With r2SCAN+rVV10, we obtain for Ag2SiF6 (space group P-3m1) an electrons' distance to the next band at their edge of 3.85 eV, a holes' least distance to the next band, among the states near their edge of 0.01 eV, a hole mass in the lightest direction of 4.15 mₑ, a distance from the holes' edge to the other spin's of 0.00 eV and a holes' distance to the next band at their edge of 0.09 eV. With r2SCAN+rVV10, we obtain for SrNd2Se4(211) surface (space group #122) a surface energy of 0.84 J/m². Calculations on Ta2Te (space group #129) with r2SCAN+rVV10 yield a volume of 21.5 Å³ per atom. With r2SCAN, against HSE06's band edges, we obtain for interstitial H in CoSbS (space group P213) a formation energy of interstitial H⁺ at the valence-band top of 0.64 eV. Calculations on Ba2Sc2O5 (space group #46) with r2SCAN+rVV10 yield a formation energy of -3.47 eV per atom. Calculations on K2Se2O7 (space group C2/c) with r2SCAN+rVV10 yield a formation energy of -1.26 eV per atom. Calculations on pyrochlore Y2Ti2O7 (space group #227) with evGW0 yield a computed band gap of 5.26 eV. Calculations on MgCoGe2(111) surface (space group #63) (no spin) with DFT-r2SCAN yield a work function of 4.21 eV. Calculations on Mg3Rh4Sn (space group #229) with DFT-r2SCAN yield a net magnetic moment of 0.00 μB per atom. Calculations on Ni on Si's site in BaSiO3 (space group P212121) with r2SCAN, against HSE06's band edges yield a defect's donor level, below the conduction-band bottom of 5.34 eV, a defect's acceptor level, above the valence-band top of 2.19 eV and a defect's deepest level, from the nearer band edge of 2.43 eV. Calculations on the (112) surface of Ag16Zn8CrSn7Te8S24 (space group Cm) with r2SCAN+rVV10 (remark: may be polar) yield a surface energy of 0.64 J/m². With r2SCAN+rVV10, we obtain for Ca6Sn2O (space group #225) a volume of 26.1 Å³ per atom. Calculations on Zr3PdGa3 (space group C2/m) with DFT-r2SCAN yield a density of 7.54 g/cm³, an energy above competing phases of 33 meV/atom, a cohesive energy of 4.97 eV/atom and a states at Fermi level of 0.56 per eV per atom. With HSEsol, we obtain for Sn3GeO5 (space group #4) a computed band gap of 2.17 eV. With r2SCAN+D4, we obtain for CuAlP2S6 (space group #146) a volume of 19.9 Å³ per atom. Calculations on Cu_i in BaSr3Ti4O12 (space group #107) with the study of a defect (r2SCAN, against HSE06's band edges) yield a defect's formation energy in mid-gap, under the growth that favours it of 2.13 eV and an interstitial's formation energy in mid-gap, from its element of 2.13 eV.